DFT results

PBEsol ΔSCF on r2SCAN+rVV10 geometries run on bare α-Al2O3 (0001) substrate, surface Al atom (bonded to 3 O, and to N of the adsorbate; 0.3 Å above the adsorbate-free surface's top heavy atom; one of 3 alike) beside intact adsorbed W(NtBu)2(NMe2)2, coverage 0.73 per nm² (remark: its lab check passed, but had no case like this; its calibration, in a metal, may not carry over) finished: Al 2p3/2 core ionization energy (relative to the vacuum level of the surface with no adsorbate, calibrated using one experimental peak) = 78.06 eV
r2SCAN-D4//ωB97X-D3(BJ) run on the gas-phase dissociative electron attachment e⁻ + GaCl2(OCH2CF3) → GaCl(OCH2CF3)⁻ + Cl (remark: not checked against measurements) finished: thermochemical onset at 0 K = 1.16 eV
optB88-vdW//rev-vdW-DF2 run on HCN adsorbed on the Al/Sc-terminated Al3Sc(111) surface (remark: the same calculation in rev-vdW-DF2 missed its lab check) finished: adsorbate binding energy (negative = attractive) = -1.80 eV, formation energy E_f with respect to gaseous CH4, NH3 and H2 = 1.29 eV
PBEsol run on (111) superlattice composed of the perovskites SrTiO3 and LaAlO3, 2 and 2 cation planes in turn, stress-free, space group P1, pseudocubic axes a ≤ b ≤ c (remark: the same calculation in r2SCAN+rVV10 missed its lab check; functionals give different space groups; the cell is polar, so this may be a frozen ferroelectric's response; omits the quantum motion that keeps real SrTiO3 non-polar) finished: soft phonon frequency for polarization along a = 39 cm-1, wavenumber of the soft transverse optical phonon polarised along b = 142 cm-1, wavenumber of the soft transverse optical phonon polarised along c = 38 cm-1, proportion of the ionic dielectric response along a arising from the soft phonon = 0.11, soft-mode dielectric strength normalised to the sum over all polar phonons (E ∥ b) = 0.22, fraction of the c-axis ionic permittivity due to the soft mode = 0.14
r2SCAN run on amorphous indium gallium oxide with an atomic In:Ga ratio of 3:1, O atom (bonded to 3 In and 1 Ga; 3.94 Å from the defect) at an O vacancy holding two H (charge +2; as one H on metal and a hydroxyl; the missing O was bonded to 1 In and 2 Ga; nearest metals In at 1.8 Å, Ga at 1.8 Å, Ga at 2.7 Å, Ga at 2.9 Å and Ga at 3.5 Å) (remark: not checked against measurements; a learned potential made the glass; without the cell's charged background, about 0.2 eV higher per unit of positive charge; with the core hole its sign may differ) finished: initial-state O 1s binding energy relative to the average for oxygen in the defect-free film = -0.20 eV, initial-state O 1s core-level shift (CLS) from the same atom's binding energy in the pristine structure = 0.03 eV
RPBE run on theta-CuGa2 (P4/mmm) (remark: not checked against measurements) finished: square of the intraband plasma energy along the a axis = 66.1 eV², (ħω_p,c)² = 48.2 eV²
HSE06 at r2SCAN's lattice run on β-Si3N4 (P63/m), C on Si's site next to Mg on Si's site, charge -2, C1 symmetry, local vibrational mode: the 3rd highest of 3 found about its light atoms, mostly of atoms other than the defect's C, in a phonon gap (remark: its lab check passed, but had no case like this; further local modes may be missing) finished: wave number within the harmonic approximation = 781 cm-1
r2SCAN ΔSCF run on Ga2O3 in the amorphous state, Ga atom (neighbours O at 1.82, 1.84, 1.86 and 1.91 Å; nearest metal Ga at 2.97 Å; 2.85 Å from the defect) at an O vacancy (charge +2; the missing O was bonded to 3 Ga; nearest metals Ga at 2.6 Å, Ga at 2.8 Å, Ga at 2.8 Å, Ga at 3.0 Å and Ga at 3.2 Å) (remark: not checked against measurements; a learned potential made the glass; without the cell's charged background, about 0.2 eV higher per unit of positive charge) finished: XPS chemical shift ΔEb of the Ga 2p level relative to its mean in the defect-free film = 0.60 eV
r2SCAN+rVV10 run on Si2N2O in the amorphous state, reaction Si-N + H2O → Si-OH + H-N of one molecule with one Si-N bond, at one 1.79 Å bond picked for a low transition state, with the attacked Si bonded to 4 N, and the leaving N to 3 Si at angles of 93° and 156° to the bond (remark: this method missed its lab check on reaction energies; a learned potential made the glass) finished: net reaction energy E_rxn (reference: molecule in vacuum and empty glass matrix, negative values favorable) = -1.20 eV
HSE06 on r2SCAN+rVV10 geometries run on 3-cation-layer CeO2(100) slab (fluorite, Fm-3m) in vacuum, bare (remark: not checked against measurements; the k-mesh can miss a band edge) finished: IP (average of both sides) = 7.76 eV, Eea averaged over the two sides = 4.47 eV, theoretical band-gap energy (counting any surface states) = 3.3 eV
ωB97X-D3(BJ) run on gaseous SiBr2⁻, doublet, anion of: dibromosilylene finished: harmonic frequency ω_1 (of 3 modes, lowest first) = 100 cm-1, harmonic frequency ω_2 (of 3 modes, lowest first) = 308 cm-1, harmonic frequency ω_3 (of 3 modes, lowest first) = 338 cm-1
ωB97M-V without VV10//ωB97X-D3(BJ) run on gaseous SnHCl2, name: dichlorohydridotin finished: permanent dipole moment = 2.60 D
r2SCAN on r2SCAN+rVV10 geometries run on amorphous SiO2 with 4.1 OH per nm², O atom (in a molecule with no bond to the surface; bonded to C; accepting 2 H bonds from O) of intact adsorbed hexafluoroacetylacetone (enol), coverage 0.69 per nm² (remark: one small patch, and a learned potential made the glass; the surface is metastable, as it has a lower form) finished: Bader atomic charge q(O) in the electronic ground state = -1.16 e, Bader atomic charge q(O) in the core-hole final state, hole charge counted = -0.70 e, screening electrons gained by the adsorbate with the core hole (Bader count, which overstates charge transfer) = 0.06
HSE06 run on an O vacancy near the interface of amorphous HfO2 on amorphous InGaZn4O7, 0.6 Å into the amorphous InGaZn4O7 from interface 1, at a site bonded to 1 Ga + 1 Hf + 1 Zn, Fermi level at the VBM of amorphous InGaZn4O7, against O2 molecules (remark: one site in one model; not checked against measurements) finished: formation energy of the defect with charge q = 0 = 4.61 eV
ωB97X-D3(BJ) run on the transition state of the gas-phase protolysis Mo(CH2CHCH2)Cp(CO)2 + HI → MoCpI(CO)2 + CH3CHCH2, singlet path finished: unsigned imaginary frequency νi = 1136 cm-1, Mo–H bond length (additional bond between the reactants) = 2.23 Å, Mayer bond order (MBO) of the additional Mo–H bond linking the reactants = 0.16, Hirshfeld charge of the first reactant fragment = 0.37 e
r2SCAN run on amorphous InGaZnO4 generated with a cooling rate of 270 K/ps, O atom (bonded to 1 In and 3 Zn; 3.09 Å from the defect) at an O vacancy holding two H (charge 0; as two H on metals; the missing O was bonded to 3 Zn; nearest metals Zn at 1.6 Å, Zn at 2.1 Å, Zn at 2.3 Å, Zn at 3.1 Å and In at 3.7 Å) (remark: not checked against measurements; a learned potential made the glass; with the core hole its sign may differ) finished: initial-state O 1s binding energy relative to the average for oxygen in the defect-free film = -0.14 eV, initial-state O 1s core-level shift (CLS) from the same atom's binding energy in the pristine structure = 0.18 eV
CCSD(T)//PBE0-D3(BJ) run on gas-phase reaction CH3N(CH3)CCH → CH3NCCH + CH3 finished: ΔH_rxn at 298 K = 280.0 kJ/mol
ωB97M-V//ωB97X-D3(BJ) run on entrance-channel complex of the gas-phase ScCl3 + N2H4 → Sc(NH2NH)Cl2 + HCl protolysis, singlet (remark: not checked against measurements) finished: relative enthalpy at 298 K (vs. separated reactants) = -157.6 kJ/mol
harmonic free energies on r2SCAN+rVV10//rev-vdW-DF2 run on PF3 adlayer on the Rh(111) surface, 1.01 nm² cell (remark: rough, and ignores reactions) finished: equilibrium adlayer density at 200 °C in 10 Pa PF3 = 4.0 per nm², equilibrium adlayer density at 300 °C in 10 Pa PF3 = 4.0 per nm², equilibrium adlayer density at 400 °C in 10 Pa PF3 = 4.0 per nm²
r2SCAN run on the hcp Ru(0001) / fcc Ir(111) junction, listed from the bottom up, strained by up to 0.3%, each crystal's close-packed rows turned from the last one's by 22° (remark: this method missed its lab check; an idealized interface) finished: work of adhesion between bottom Ru and top Ir = 4.74 J/m^2
scalar-relativistic r2SCAN run on an isolated pair of neutral Ni and Rb atoms, lowest electronic state found, the interaction energy over the bare nuclei's repulsion (remark: not checked against measurements) finished: screening function φ(0.6 Å) = 0.0375, screening function φ(0.7 Å) = 0.0252, screening function φ(0.8 Å) = 0.0161, screening function φ(0.9 Å) = 0.0105, screening function φ(1 Å) = 0.00703, screening function φ(1.1 Å) = 0.00476
BEEF-vdW on rescaled rev-vdW-DF2 geometries run on one nitrogen atom incorporated on the titanium sublattice of Ti5Si3 at 1.1 Å below the Si/Ti-terminated (0001) face, N relaxes off the site (remark: the same calculation in rev-vdW-DF2 missed its lab check on pure metals; not fully relaxed; a whole plane shifted sideways, so it may depend on the slab's size) finished: substitution energy of N for Ti (N referenced to gas-phase NH3 minus 3/2 H2, Ti to solid Ti) = 2.51 eV, segregation energy relative to the equivalent site 3.8 Å below the surface (negative if this site is favored) = -1.07 eV
RPBE//rev-vdW-DF2 run on NbCp(CO)4 adsorbed on Si-terminated NbSi2(10-12) (remark: the same calculation in rev-vdW-DF2 missed its lab check; some starts fell apart, so it may be short-lived) finished: adsorbate binding energy (negative = attractive) = 0.58 eV, formation energy relative to Nb(s), CH4(g), H2O(g) and H2(g) = 14.50 eV
r2SCAN+rVV10 run on F/Si(100)-(2×1) (1 ML, one F per dimer atom), surface Si atom (bonded to 3 Si, and to Cl of the adsorbate; 1.5 Å below the adsorbate-free surface's top heavy atom) beside reacted HfCl4 (split into Cl3FHf (with F from the slab, on F) and Cl (on Si)), coverage 0.85 per nm² (remark: other products may be lower) finished: shortest Si–Si bond length = 2.35 Å, length of the longest silicon–silicon bond = 2.41 Å, surface–adsorbate Si–Cl bond length = 2.05 Å
ωB97M-V//ωB97X-D3(BJ) run on gaseous La(NH2), name: amidolanthanum finished: spin multiplicity of the lowest electronic state = 1
r2SCAN+rVV10//rev-vdW-DF2 run on Cp(ads) + O(ads) → cyclo[CCHCHCHCH](ads) + OH(ads) on the Ru(10-15) surface (remark: not checked against measurements) finished: ΔE_rxn (species adsorbed separately) = -0.04 eV
ωB97X-D3(BJ) run on gaseous SiHF2I⁺, doublet, cation of: difluoroiodosilane finished: ZPVE = 0.423 eV, lowest harmonic vibrational wavenumber = 69 cm-1, highest vibrational frequency in the harmonic approximation = 2398 cm-1
r2SCAN run on titanium-doped tetragonal-phase HfO2 (P42/nmc), doping level 6.25% of cation sites, clamped to the polar phase's (001) plane at -2% biaxial strain, in its own lowest orientation, one quasi-random Hf30Ti2O64 cell (remark: the same calculation in r2SCAN+rVV10 missed its lab check; the tetragonal cell is distorted, and is tetragonal only on average) finished: energy above the polar Pca2_1 film = 40.0 meV per formula unit
r2SCAN+rVV10 run on tetragonal P4mm BaTiO3(001) slab between two Ni-terminated NiAl(001) contacts held at the same potential, 16 cation planes thick, ending in TiO2 below and BaO above, CsCl-type NiAl strained to fit the film, abrupt single-domain model, polarized toward the top interface, at the interface that the polarization points toward (remark: not checked against measurements) finished: distance between the film's outermost cation plane and the first electrode plane = 2.82 Å, first-layer buckling of the electrode = 0.14 Å, Q_Bader/A of the electrode's nearer half = -1.46 e/nm², average Bader charge of the film's outermost O atoms = -1.24 e, maximum height of the film's O atoms above its outermost cation plane = -0.12 Å
PBEsol run on perovskite SrHfO3 with 2 Y for Sr and 1 Sr vacancy in 8 formula units, lowest arrangement found, stress-free, space group Pm, pseudocubic axes a ≤ b ≤ c, single domain at 0 K and fixed strain (remark: not checked against measurements) finished: effective k value along a over ±1 MV/cm = 28.3, a-axis polarisation induced by a field of 1 MV/cm in the less polarisable sense = 2.40 μC cm⁻², energy-storage density W at E = 1 MV/cm (E ∥ a, stiffer sense) = 1.20 J/cm³, P_ind at 1 MV/cm along the more polarizable of +a and −a = 2.43 μC cm⁻², energy stored per unit volume at 1 MV/cm along a, in the more easily polarised sense = 1.21 J/cm³
PBE0-D3(BJ)//ωB97X-D3(BJ) run on the gas-phase dissociative electron attachment e⁻ + SiMe2(tBu) → SiMe2 + tBu⁻ (remark: not checked against measurements) finished: thermochemical onset at 0 K = 2.57 eV
PBEsol run on bcc molybdenum, point defect Sc_Mo (remark: this method missed its lab check) finished: formation energy relative to the unstrained crystal at -1.5% hydrostatic volume strain = 64 meV, formation energy relative to the unstrained crystal at +1.5% hydrostatic volume strain = -70 meV, E_f(ε) − E_f(0) for biaxial strain ε = -2% in the (110) plane = 87 meV, E_f(ε) − E_f(0) for biaxial strain ε = +2% in the (110) plane = -105 meV, change in defect formation energy at -1% strain under uniaxial stress along [100] = 22 meV, change in defect formation energy at +1% strain under uniaxial stress along [100] = -22 meV